compound, symmetry, method, result
LaPd₂Zn₉, I4₁/amd, r2SCAN, bulk resistivity times mean free path along the axis where the product is largest 22.5 ×10⁻¹⁶ Ω m²
Li4RhIn, P21/m, r2SCAN, bulk resistivity times mean free path along the axis where the product is largest 33.1 ×10⁻¹⁶ Ω m²
Fe7Co, Immm, r2SCAN, bulk resistivity times mean free path along the axis where the product is largest 10.5 ×10⁻¹⁶ Ω m²; transport spin polarization Pt 56 %
Sc₂HfAuN, P4/mmm, r2SCAN, bulk resistivity times mean free path along the axis where the product is largest 31.1 ×10⁻¹⁶ Ω m²
LaPt₃AuB, P6/mmm, r2SCAN, bulk resistivity times mean free path along the axis where the product is largest 18.7 ×10⁻¹⁶ Ω m²
Cr₂MnCo, Pmmm, r2SCAN, bulk resistivity times mean free path along the axis where the product is largest 25.4 ×10⁻¹⁶ Ω m²; transport spin polarization Pt 49 %
CoPt₅Zn₄, P4/mmm, r2SCAN, bulk resistivity times mean free path along the axis where the product is largest 13.1 ×10⁻¹⁶ Ω m²; transport spin polarization Pt 37 %
Ti₄VNi₃, P4/mmm, r2SCAN, bulk resistivity times mean free path along the axis where the product is largest 13.2 ×10⁻¹⁶ Ω m²
Ca₈Pd₃Pt₂, Cmmm, r2SCAN, bulk resistivity times mean free path along the axis where the product is largest 41.5 ×10⁻¹⁶ Ω m²
Hf₄AuIn, P4/mmm, r2SCAN, bulk resistivity times mean free path along the axis where the product is largest 23.0 ×10⁻¹⁶ Ω m²
Ba4LuRe2O12, R-3m, r2SCAN, bulk resistivity times mean free path along the axis where the product is largest 121 ×10⁻¹⁶ Ω m²; transport spin polarization Pt 99 %
Sc₃P, Cmcm, r2SCAN, bulk resistivity times mean free path along the axis where the product is largest 78.0 ×10⁻¹⁶ Ω m²
TaNb2Ir3, P4/mmm, r2SCAN, bulk resistivity times mean free path along the axis where the product is largest 8.44 ×10⁻¹⁶ Ω m²
Ni₉Sn₂Ge, P4/mmm, r2SCAN, bulk resistivity times mean free path along the axis where the product is largest 40.9 ×10⁻¹⁶ Ω m²; transport spin polarization Pt 14 %
ordered Sr₀.₅Ca₀.₅Ga₂, Immm, r2SCAN, bulk resistivity times mean free path along the axis where the product is largest 28.2 ×10⁻¹⁶ Ω m²
NiPdTe₃, Pm, r2SCAN, bulk resistivity times mean free path along the axis where the product is largest 35.7 ×10⁻¹⁶ Ω m²
Y₂NiIn₈, P4/mmm, r2SCAN, bulk resistivity times mean free path along the axis where the product is largest 27.1 ×10⁻¹⁶ Ω m²
Cu₂Al, Cmcm, r2SCAN, bulk resistivity times mean free path along the axis where the product is largest 10.3 ×10⁻¹⁶ Ω m²
Ca2Pd3PtAs4, P-4m2, r2SCAN, bulk resistivity times mean free path along the axis where the product is largest 32.8 ×10⁻¹⁶ Ω m²
Pd6ZnAs, P4/mmm, r2SCAN, bulk resistivity times mean free path along the axis where the product is largest 14.1 ×10⁻¹⁶ Ω m²
MnAu₂Zn₂, C2/m, r2SCAN, bulk resistivity times mean free path along the axis where the product is largest 23.5 ×10⁻¹⁶ Ω m²
Sr₂Cu₄Al₅, Fmmm, r2SCAN, bulk resistivity times mean free path along the axis where the product is largest 17.4 ×10⁻¹⁶ Ω m²
LaCu3, Pmmn, r2SCAN, bulk resistivity times mean free path along the axis where the product is largest 31.4 ×10⁻¹⁶ Ω m²
VMo₂NiP₄, P3̄m1, r2SCAN, bulk resistivity times mean free path along the axis where the product is largest 66.8 ×10⁻¹⁶ Ω m²